DFT results

r2SCAN+rVV10 gives a Si atom (bonded to N and 3 C) of intact adsorbed SiMe3(NMe2) on clean monoclinic HfO2(001) surface (at a coverage of 0.95/nm²) (remark: the surface is metastable, as it has a lower form; a bond of the surface opens) a bond length Si-N of 1.84 Å, a shortest bond length Si-C of 1.86 Å, a longest bond length Si-C of 1.88 Å and a height above the adsorbate-free surface's top heavy atom of 2.5 Å.

r2SCAN+rVV10 gives a Si atom (bonded to N and 3 C) of intact adsorbed SiMe3(NMe2) on pristine Pd(111) (at a coverage of 0.95/nm²) a bond length Si-N of 1.82 Å, a shortest bond length Si-C of 1.86 Å, a longest bond length Si-C of 1.88 Å and a height above the adsorbate-free surface's top heavy atom of 3.4 Å.

r2SCAN+rVV10 gives a Si atom (bonded to N and 3 C) of intact adsorbed SiMe3(NH2) on pristine Cu(111) (at a coverage of 1.14/nm²) a bond length Si-N of 1.79 Å, a shortest bond length Si-C of 1.86 Å, a longest bond length Si-C of 1.87 Å and a height above the adsorbate-free surface's top heavy atom of 3.5 Å.